Simulation summary

| Crystal | Space group | System | Functional | Remark | Result |
|---|---|---|---|---|---|
| aqueous equilibrium [VO3(OH)]²⁻ ⇌ [VO4]³⁻ + H⁺ | - | - | LC-ωPBE-D3(BJ)/SMD//B3LYP-D4 with no outer waters and a literature proton hydration energy | the same calculation in ωB97M-V/SMD missed its lab check; the method's mean absolute error on like measurements is 4.1 log units | acid ionization constant (pK_a) at 25 °C 27.1 |
| the reaction Al(CH3CH(CH2)CH3)2(acac)* → Al(CH3CH(CH2)CH3)(acac)* + CH3CH(CH2)CH3* on Al-terminated RuAl(100) | - | acac: acetylacetonate | rev-vdW-DF2 | this method missed its lab check | activation energy from the adsorbed reactant 0.80 eV; E_TS relative to the gas-phase reactant -2.12 eV |
| gas-phase reaction AlEt3 + NH3 → AlEt2(NH2) + C2H6 | - | - | transition-state theory on r²SCAN-D4//PBE0-D3(BJ) | not checked against measurements; the barrier from the reactants' complex may be much higher | log10 k_eff (s⁻¹) per molecule at 100 Pa co-reactant pressure and 200 °C 2.9; log10 k_eff (s⁻¹) per molecule at 100 Pa co-reactant pressure and 300 °C 2.8; log10 k_eff (s⁻¹) per molecule at 100 Pa co-reactant pressure and 400 °C 2.8 |
| ZnO(0001) (wurtzite, hydroxylated, bridging OH 5.6/nm²) | - | tetrakis(dimethylamido)hafnium adsorbed, 1.08 nm² cell | r²SCAN+rVV10 | includes a rearrangement of the surface; the polar slab has an unscreened field | μ_cell(after adsorption) − μ_cell(before adsorption), positive for the positive end outward -0.62 e Å; shift in the adsorption energy due to zero-point vibrations 0.15 eV; entropy of adsorption in the harmonic approximation at 250 °C and 1 bar -305 J/(mol K) |
| surface reaction NH(ads) → H(ads) + N(ads) on Mo(111) | - | - | r²SCAN+rVV10//rev-vdW-DF2 | not checked against measurements | reaction energy for separately adsorbed reactants and products -0.41 eV |
| gaseous FeCl3 | - | name: iron trichloride | PBE0-D3(BJ)//ωB97X-D3(BJ) | not checked against measurements | ionisation energy (vertical) 11.15 eV; electron affinity (vertical) 3.75 eV; adiabatic electron affinity E_ea 3.97 eV; vertical detachment energy of the anion 4.24 eV |
| amorphous oxide with a metal composition of In:Ga:Zn = 2:1:2 | - | O atom (bonded to 1 In and 3 Zn; 3.32 Å from the defect) at an O vacancy (charge 0; the missing O was bonded to 1 In and 2 Ga; nearest metals Ga at 1.6 Å, Ga at 1.6 Å, In at 2.7 Å, Ga at 3.2 Å and Zn at 3.3 Å) | LAK on r²SCAN geometries | such values missed their lab check; a learned potential made the glass | C_Q(¹⁷O) -3.65 MHz |
| InGaZnO4 in the amorphous state | - | O atom (bonded to 2 In, 1 Ga and 1 Zn; 3.33 Å from the defect) at interstitial H (charge -1; as a hydroxyl; nearest metals Zn at 2.3 Å, Ga at 2.4 Å, Zn at 2.6 Å, Ga at 2.7 Å and Zn at 2.7 Å) | HSE06 on r²SCAN geometries | such values missed their lab check; a learned potential made the glass; the structure isn't a minimum in HSE06; it may ionize in a larger cell; metals trap two of the electrons, and in HSE06 such forms are almost never as stable as charge +1; includes a lasting rearrangement of the glass; the sign means little, as η is near 1 | C_Q(¹⁷O) -2.70 MHz |
| near-interface Si dangling bond with three O neighbours in SiO2 on the polar 4H-SiC surfaces | - | 4.6 Å into the amorphous SiO2 from interface 1, the Si face, (0001), of 4H-SiC against SiO2, total charge 0, reaction: Si• + HF → Si-F + H | RPBE | one path at one site in one model; the released atom ends up bonded, not free; an end point may not be fully relaxed; more than one step, with one saddle converged; not checked against measurements | apparent reaction barrier measured from the isolated neutral dangling bond and gaseous HF 0.92 eV |
| the reaction AlH3Cl* → AlH2Cl* + H* on Al-terminated γ-TiAl(110) | - | - | harmonic transition-state theory on rev-vdW-DF2 | this method missed its lab check on barriers; a bond is so stretched that an adsorbate may be little more than its pieces | log10 of the forward rate constant in s⁻¹ at 200 °C 12.3; log10 of the forward rate constant in s⁻¹ at 300 °C 12.4; log10 of the forward rate constant in s⁻¹ at 400 °C 12.6; log10 of the reverse rate constant in s⁻¹ at 300 °C, per site at unit coverages 9.9 |
| elementary step CH3OH* → CH2OH* + H* on F-covered Ir(111) with 13.6 preadsorbed F atoms per nm² | - | 1.03 nm² cell | r²SCAN+rVV10//rev-vdW-DF2 | the same calculation in rev-vdW-DF2 missed its lab check on clean surfaces' barriers; any barrier to entering the layer is left out | E_TS relative to the gas-phase reactant -1.74 eV |
| Cu2O(100) with 5.6 bridging OH per nm² (a model of copper's native oxide) | - | HfI4 adsorbed, 1.43 nm² cell, gas at 10 Pa | transition-state theory on optB88-vdW//r²SCAN+rVV10 | not checked against measurements; includes a rearrangement of the surface | log10 of the fractional coverage of physisorbed or chemisorbed intact molecules in equilibrium with the gas at 250 °C, not counting reactions 0.0 |
| H-covered GaN(0001) | - | reaction H* + H* → H2(g) (recombinative desorption) at two neighbouring top atoms (B-H and Ga-H), H on three top atoms in four, 1.05 nm² cell | RPBE//r²SCAN+rVV10 | not checked against measurements | energy of reaction to the separated products 1.23 eV; ΔE_rxn (adsorbed products, before desorption) 1.29 eV; E_des of the gaseous product -0.06 eV |
| additional ruthenium atom in the amorphous Ni50Ta50 matrix | - | relaxed from the largest voids, mean over sites | r²SCAN | a learned potential made the glass | Bader charge of Ru at rest -1.03 e; Ru Bader volume at the local minimum 17.6 Å^3; magnetic moment on Ru at its relaxed site 0.0 μB; equilibrium distance between Ru and the closest atom 2.45 angstrom |
| amorphous oxide with a metal composition of In:Ga:Zn = 5:1:6 | - | Zn atom (neighbours O at 1.90, 1.91 and 1.95 Å; H at 1.69 Å; nearest metal Zn at 2.96 Å; 1.69 Å from the defect) at an O vacancy holding one H (charge +1; as H on metal; the missing O was bonded to 2 In and 2 Zn; nearest metals Zn at 1.9 Å, In at 2.0 Å, In at 2.2 Å, Zn at 2.4 Å and Zn at 3.0 Å) | HSE06 on r²SCAN geometries | such values missed their lab check; a learned potential made the glass | C_Q(⁶⁷Zn) 17.3 MHz; electric field gradient asymmetry parameter 0.66 |
| Si(100)-(2×1):H with one H per dimer atom | - | reaction Si-H* + Mo(NMe2)4 → Si-Mo(NMe2)3* + HNMe2 (Mo(NMe2)4 = tetrakis(dimethylamido)molybdenum), 1.18 nm² cell | r²SCAN+rVV10 | - | lower bound on the magnitude of the imaginary vibrational frequency at the transition state 888 cm^-1; zero-point correction to the TS energy referenced to the separated reactants -0.01 eV |
| beta-Si3N4 | - | carbon-for-silicon substitution (CSi), charge +1, spin 1/2, about Cs symmetry, nucleus: N with 2 Si at 1.72 to 1.73 Å, with the most spin | PBEsol on HSE06 geometries | - | ¹⁴N Fermi contact hyperfine constant 17.3 MHz; ¹⁴N dipolar HFCC A_dip (A∥ = A_iso + 2A_dip) 31.0 MHz; C_Q(¹⁴N) 4.07 MHz; net unpaired spin inside the atomic Voronoi polyhedron 0.655 electrons |
| AuGa | Pnma | r2SCAN structure, axes b < a < c | LAK + Boltzmann transport with a constant mean free path | the same calculation in r2SCAN missed its lab check; so anisotropic that a polycrystal's value can lie far from the mean | n_H(295 K) from the magnitude of the mean Hall coefficient 31.4 ×10²² cm⁻³; μ_H/λ at 295 K (mean free path λ in nm) 0.150 cm²/(V s) |
| bare W(110) | - | reaction HfCp(NMe2)3 → C11H22HfN3* + H* (by C-H scission; HfCp(NMe2)3 = (cyclopentadienyl)tris(dimethylamido)hafnium) at a full inhibitor layer of N,N-dimethylaniline (bound by PhNMe2 → C8H10N* + ½ H2; 2.0 per nm²), less one molecule per cell,, 1.48 nm² cell | r²SCAN+rVV10 | not checked against measurements | transition-state energy relative to the separated reactants -1.53 eV; transition-state energy relative to the adsorbed state 0.62 eV; change in transition-state energy due to the inhibitor (inhibited − uninhibited, most favorable site on each) 1.68 eV; reaction energy to the adsorbed products, relative to the separated reactants -2.73 eV |
| gas-phase dissociation Ni(MeCp)F⁺ → Ni(MeCp) + F⁺ | - | - | ωB97M-V//ωB97X-D3(BJ) | not checked against measurements; spin-contaminated | 0 K dissociation energy 14.30 eV |
| aqueous cleavage of the Si-Si bond of SiF-Si across the dimer of a nine-atom cage cut from Si(100) and capped with H (a cluster model of silicon) by HF | - | 3 further explicit waters, etchant at 1 mol/L, associative path | ωB97M-V/C-PCM//B3LYP-D4 | this method missed its lab check; the change with temperature is unreliable | log10 of the reaction rate per bond in 1/s from the Eyring equation at 80 °C with 1 M etchant -1.0 |
| additional titanium atom in the amorphous Ru80P20 matrix | - | relaxed from the largest voids, mean over sites | PBEsol on r²SCAN geometries | not checked against measurements; a learned potential made the glass | solution energy relative to bulk Ti -1.09 eV |
| Mo(NMe2)4 adsorbed on bare TiN(100) | - | coverage 0.86 per nm², intact | vdW-DF2 | the same calculation in r2SCAN+rVV10 missed its lab check | adsorption energy, negative when adsorption is favourable -1.98 eV |
| first intermediate in the aqueous cleavage of the Si-N bond of SiH2(NH2)-NHSiH3 (a cluster model of hydrogen-rich nitride or polysilazane) by HF2⁻ | - | 3 further explicit waters, etchant at 1 mol/L, associative path; at this point: adduct | ωB97M-V/SMD//B3LYP-D4 | - | WBI of the Si–N bond to the leaving group 0.76; intrinsic atomic orbital partial charge on the central silicon atom 1.31 e; leaving-nitrogen IAO charge -1.18 e; Wiberg bond index of the newly formed Si–F bond 0.45 |